Simulation summary

At the r²SCAN level, a Ga atom (bonded to 5 O; 3.54 Å from the defect) at an O vacancy holding one H (charge -1; as H on metal; the missing O was bonded to 1 Ga and 3 Zn; nearest metals Zn at 2.0 Å, Ga at 2.0 Å, In at 2.1 Å, Zn at 2.8 Å and Ga at 2.9 Å) in a-InGaZnO₄ (cooling rate 3 K/ps) (remark: such values missed their lab check; a learned potential made the glass; metals trap two of the electrons, and in HSE06 such forms are almost never as stable as charge +1) shows a quadrupole interaction constant C_Q of the ⁷¹Ga nucleus of -10.9 MHz and an electric-field-gradient (EFG) asymmetry η of 0.23.